DFT results

LiAlTeSe (space group Pna2$_{1}$), (110) face
functional: r2SCAN+rVV10
specific surface energy: 0.5 J/m^2

NaInTe$_{2}$ (space group I4/mcm), (110) face
functional: r2SCAN+rVV10
specific surface energy: 0.3 J/m^2

Ba$_{3}$Al$_{12}$S$_{20}$ (space group Pm), (100) face
functional: DFT (r2SCAN)
remark: perhaps lowered by a distortion
specific surface energy: 0.6 J/m^2

SiAs2Te4 (space group P42/m), (100) surface
functional: r2SCAN+rVV10
specific surface energy: 0.2 J/m^2

Cu$_{2}$InGaO$_{4}$ (space group P-3m1), (10-10) face
functional: DFT (r2SCAN)
specific surface energy: 0.7 J/m^2

Sr$_{2}$Ca$_{3}$LaCu$_{2}$Zn$_{4}$Si$_{6}$ (space group C2/m), (001) face
functional: DFT (r2SCAN)
specific surface energy: 1.1 J/m^2

Y$_{3}$IrPd$_{3}$ (space group R-3), (3-2-12) face
functional: DFT (r2SCAN)
specific surface energy: 1.4 J/m^2

B$_{2}$AsP (space group I-42d), (102) face
functional: DFT (r2SCAN)
specific surface energy: 1.8 J/m^2

FeCo$_{2}$B (space group Pnma), (122) face
functional: DFT (r2SCAN)
specific surface energy: 2.8 J/m^2

Pt$_{5}$Ga$_{3}$ (space group Cmmm), (221) face
functional: DFT (r2SCAN)
specific surface energy: 1.2 J/m^2

La$_{3}$NiBi (space group Pnma), (001) face
functional: DFT (r2SCAN)
specific surface energy: 0.8 J/m^2

Lu$_{2}$FeIr$_{5}$B$_{2}$ (space group P4/mbm), (101) face
functional: DFT (r2SCAN)
specific surface energy: 2.4 J/m^2

HfMnSi (space group Pnma), (201) face
functional: DFT (r2SCAN)
specific surface energy: 2.4 J/m^2

PbBiMn$_{2}$AlO$_{8}$ (space group Cm), (100) face
functional: r2SCAN+rVV10
specific surface energy: 0.3 J/m^2

ScZr$_{2}$V$_{3}$N$_{3}$ (space group Pmm2), (100) face
functional: DFT (r2SCAN)
specific surface energy: 1.5 J/m^2

HgXe35 (space group P-6m2), (10-11) surface
functional: r2SCAN+rVV10
specific surface energy: 0.1 J/m^2

Pd$_{6}$Ga$_{2}$B (space group Fm-3m), (311) face
functional: DFT (PBEsol)
specific surface energy: 1.5 J/m^2

CsRbC$_{2}$O$_{4}$ (space group P2$_{1}$/c), (102) face
functional: r2SCAN+rVV10
remark: perhaps lowered by a distortion
specific surface energy: 0.3 J/m^2

Zr$_{3}$CN$_{2}$ (space group P6$_{3}$/mmc), (10-11) face
functional: DFT (r2SCAN)
specific surface energy: 2.2 J/m^2

RaHgTe2 (space group I4/mcm), (001) surface
functional: r2SCAN+rVV10
specific surface energy: 0.4 J/m^2

RbIr4Al3Sb (space group P4/nmm), (001) surface
functional: r2SCAN+rVV10
specific surface energy: 0.1 J/m^2

Ag$_{8}$PbMg$_{16}$CdGa$_{6}$S$_{32}$ (space group P222), (011) face
functional: DFT (r2SCAN)
remark: may be polar
specific surface energy: 0.6 J/m^2

B1 cadmium monoxide, (100) face
functional: DFT (r2SCAN)
specific surface energy: 0.8 J/m^2
expt.: CdO (Fm-3m): mean surface energy = 0.5 J/m² (rough surface enthalpy from heat of dissolution of powder, heat of solution calorimetry)

MoC (space group I41md), (103) surface
functional: DFT (LDA)
specific surface energy: 3.9 J/m^2